Computed values

An O atom (bonded to 1 In and 2 Zn; 2.72 Å from the defect) at an O vacancy holding one H (charge +1; as H on metal; the missing O was bonded to 3 In; nearest metals In at 2.2 Å, In at 2.2 Å, In at 3.0 Å, Zn at 3.2 Å and In at 3.7 Å) in amorphous InGaZnO4 of low density (4.75 g/cm³) was studied in r²SCAN (remark: not checked against measurements; a learned potential made the glass; without the cell's charged background, about 0.2 eV higher per unit of positive charge; with the core hole its sign may differ), where its initial-state O 1s binding-energy shift (relative to its element's mean in the defect-free film) equals -0.07 eV and its initial-state O 1s binding-energy shift (relative to the same atom without the defect) equals 0.17 eV.
The tin-oxygen pair (SnC–OC) in diamond (carbon) (charge 0, atom: O with 2 C at 1.40 Å and 1 Sn at 1.88 Å, part of the defect) was studied in PBEsol ΔSCF on r2SCAN geometries (remark: such values missed their lab check), where its core-level O 1s binding-energy shift (relative to interstitial O at charge 0) equals 0.87 eV.
Within DD-PBE0 on HSE06 geometries, B on Si's site next to Zn on Si's site in diamond cubic Si [Fd-3m] (charge 0, spin 1/2, about Cs symmetry, nucleus: Si with 4 Si at 2.36 to 2.37 Å, 3.81 Å from the atom with the most spin, mean of 2 alike, the lower in isotropic coupling's size of 2 such) (remark: the ground state is unsure; probably depends on the cell's size; the isotropic part lacks core polarization) is found to have an isotropic ²⁹Si hyperfine coupling a of -5.10 MHz and an axial ²⁹Si hyperfine coupling b (A∥ = a + 2b) of -2.79 MHz.
Within r2SCAN-D4/SMD//B3LYP-D4, the aqueous cleavage of the Si-Cl bond of SiCl2(OH)-Cl by water (3 further explicit waters, in pure water, associative path) (remark: this method missed its lab check; the change with temperature is unreliable) is found to have a log10 of the Eyring rate per bond in s⁻¹ (80 °C, in pure water) of 6.5 and a log10 of the Eyring rate per bond in s⁻¹ (160 °C, in pure water) of 6.3.